Calculated properties

1. InGaAs2 in P-4m2, neutral Ga-on-In antisite, 32-atom cell: r2SCAN+SOC computed HOMO-LUMO energy gap ΔE_HL 0.197 eV
2. In8P6AsSb in Amm2, neutral Sb-on-In antisite (next to 1 As, 2 P and 1 Sb), 32-atom cell: optB86b-vdW computed HOMO-LUMO energy gap ΔE_HL 0.000 eV
3. CrF5 in Pbcm, Cl substituting for F (site 3 of 4), 1 in 20: HSE06 computed HOMO-LUMO energy gap ΔE_HL 1.986 eV, M_tot per cell 4 Bohr magnetons, largest on-site spin moment 1.080 Bohr magnetons
4. TiIn3Sc3Se8 in R-3m, rhombohedral: HSE06 computed HOMO-LUMO energy gap ΔE_HL 0.180 eV
5. Ga4In3Sb7 in P1, triclinic, neutral Sb monovacancy (site 3 of 7), 28-atom cell: HSE06 computed HOMO-LUMO energy gap ΔE_HL 0.000 eV
6. kesterite-type SnZnCu2S4, Ga replacing Cu (site 1 of 2), 1 in 10: HSE06 computed HOMO-LUMO energy gap ΔE_HL 0.000 eV
7. Bi2Ni2HfMg in Fdd2, orthorhombic, neutral Hf monovacancy, 24-atom cell: HSE06 computed HOMO-LUMO energy gap ΔE_HL 0.000 eV
8. chalcopyrite SnCdAs2 in I-42d, tetragonal: r²SCAN (remark: doubtful: the k-points may have missed a band edge, or a crossing of bands) computed HOMO-LUMO energy gap ΔE_HL 0.019 eV
9. SnSeTe, In replacing Sn in a sheet, 1 in 8: LDA computed HOMO-LUMO energy gap ΔE_HL 0.000 eV
10. antiperovskite SnCa3O, Bi replacing Ca, 1 in 21: PBEsol computed HOMO-LUMO energy gap ΔE_HL 0.000 eV
11. stannite-type ZnCu2SiTe4, Re replacing Cu, 1 in 10: PBEsol (remark: doubtful: the moment doesn't fit the electron count, so bands are partly filled on this k-mesh) computed HOMO-LUMO energy gap ΔE_HL 0.000 eV
12. In6P4AsSb in C2, monoclinic: LDA computed HOMO-LUMO energy gap ΔE_HL 0.000 eV
13. ordered Ge0.5625Si0.4375 in Cm, monoclinic, In replacing Ge (site 8 of 9), 1 in 18: LDA computed HOMO-LUMO energy gap ΔE_HL 0.000 eV
14. ordered Sc0.75Ga0.25N in Pmmm, orthorhombic, Si replacing N (site 4 of 5), 12.5% Si: LDA computed HOMO-LUMO energy gap ΔE_HL 0.000 eV
15. Ga4GeSb2Te in I-42m, tetragonal, Bi replacing Sb, 1 in 10: rev-vdW-DF2 computed HOMO-LUMO energy gap ΔE_HL 0.000 eV
16. NiTl2OsO6 in Fm-3m, In substituting for Ni, 1 in 4: HSE06 (remark: not the ground state; doubtful: the moment doesn't fit the electron count, so bands are partly filled on this k-mesh) computed HOMO-LUMO energy gap ΔE_HL 0.000 eV, M_tot per cell 6.25 Bohr magnetons, largest on-site spin moment 1.788 Bohr magnetons
17. AlIn2As3 in C2, monoclinic, Hg replacing In (site 3 of 3), 25% Hg: optB88-vdW computed HOMO-LUMO energy gap ΔE_HL 0.000 eV
18. powellite (MoCaO4), Al replacing Mo, 12.5% Al: HISS computed HOMO-LUMO energy gap ΔE_HL 1.119 eV, M_tot per cell 3 Bohr magnetons, largest on-site spin moment 0.632 Bohr magnetons
19. ordered Hg0.5Zn0.5S0.5Te0.5 in P6_3mc, hexagonal: TM computed HOMO-LUMO energy gap ΔE_HL 0.000 eV
20. Zn2Cd4SeTe5 in P1, triclinic, Ga replacing Cd (site 3 of 4), 1 in 8: DD-r2SCANH computed HOMO-LUMO energy gap ΔE_HL 0.000 eV
21. ordered Ge0.75Si0.25 in Pm, monoclinic, neutral Si monovacancy (site 3 of 4), 64-atom cell: HSE06 computed HOMO-LUMO energy gap ΔE_HL 0.000 eV
22. fischesserite AuAg3Se2, Bi replacing Se, 12.5% Bi: optB88-vdW computed HOMO-LUMO energy gap ΔE_HL 0.000 eV
23. SnZnAg2S2Te2 in Fmm2, orthorhombic, Al replacing Sn, 1 in 4: LDA computed HOMO-LUMO energy gap ΔE_HL 0.000 eV
24. TiNa2GeO5 in P4/nmm, tetragonal, neutral Ge monovacancy, 36-atom cell: r²SCAN computed HOMO-LUMO energy gap ΔE_HL 1.282 eV
25. RbTlS5 in Cm, Cl substituting for S (site 3 of 3), 1 in 20: LDA computed HOMO-LUMO energy gap ΔE_HL 0.245 eV
26. rhombohedral Sb2Te3: r2SCAN+D3(BJ)-ATM+SOC computed HOMO-LUMO energy gap ΔE_HL 0.097 eV
27. V3BaO8 in P2_1/m, monoclinic, Ga replacing vanadium (site 3 of 3), 1 in 12: HSE12 computed HOMO-LUMO energy gap ΔE_HL 2.355 eV, M_tot per cell 2 Bohr magnetons, largest on-site spin moment 0.777 Bohr magnetons
28. ordered In0.625Ga0.375Te0.25Se0.75 in P3m1, trigonal, I replacing Te (next to 3 In), 1 in 6: rVV10 computed HOMO-LUMO energy gap ΔE_HL 0.000 eV
29. Hg7Se2Te5 in Cm, monoclinic, neutral Hg monovacancy (site 7 of 7), 42-atom cell: HSE06 computed HOMO-LUMO energy gap ΔE_HL 0.000 eV
30. ordered In0.75Ga0.25As0.75Sb0.25 in Pmm2, orthorhombic, Si replacing As (next to 2 Ga and 2 In), 1 in 12: HSE06 computed HOMO-LUMO energy gap ΔE_HL 0.000 eV
31. Cd5ZnO6 in C2/m, As substituting for O (site 1 of 2), 1 in 18: PBEsol computed HOMO-LUMO energy gap ΔE_HL 0.000 eV
32. Cs3GeF7 in P4/mbm, Sb substituting for Ge, 1 in 4: HISS computed HOMO-LUMO energy gap ΔE_HL 2.165 eV, M_tot per cell 1 Bohr magnetons, largest on-site spin moment 0.248 Bohr magnetons